DFT results

wurtzite LiBr by the RPA on a second structure type (on r2SCAN's orbitals) -> ΔE_RPA (rock salt − this phase) 4 meV per atom